DFT results

Within r2SCAN, a Zn atom (bonded to 4 O; 2.84 Å from the defect) at an O vacancy (charge 0; the missing O was bonded to 1 In, 1 Ga and 2 Zn; nearest metals In at 1.7 Å, Ga at 1.7 Å, Zn at 2.4 Å, Zn at 2.8 Å and In at 3.6 Å) in amorphous InGaZnO4 (remark: not checked against measurements; a learned potential made the glass; with the core hole its sign may differ) is found to have an initial-state Zn 1s binding energy relative to the average for zinc in the defect-free film of -0.23 eV and a Zn 1s BE shift (initial state only, same atom, defective minus pristine) of -0.48 eV.